crystal	space group	system	method	volume per atom [Å3/atom]
orthorhombic W3GeSi5	Fmm2, #42	-3% uniaxial strain along [001]	MACE-MPA-0 (machine-learned potential)	13.6